When blossite (copper pyrovanadate) is calculated with r²SCAN, the bulk modulus is 81 GPa. In the lab, Cu2V2O7 (phase not stated) shows a bulk modulus of 64 GPa.